Computed values

Mg2CoZn2Hg (No. 12) | DFT (PBEsol) | K0 93 GPa
Ti2MoRu (Fm-3m) | DFT (r2SCAN) | K0 205 GPa
Zr4GeSi (No. 97) | DFT (PBEsol) | K0 132 GPa
Ti4InSnC2 (P-6m2) | DFT (PBEsol) | K0 144 GPa
Ba4AgAu3As2P2 (No. 44) | PET-OMat-S (machine-learned potential) | K0 54 GPa
Sr2Pd3In (No. 166) | MACE-MPA-0 (machine-learned potential) | K0 58 GPa
TiNbMo3 (No. 160) | DFT (PBEsol) | K0 223 GPa
Cd2SPo (No. 122) | DFT (LDA) | K0 58 GPa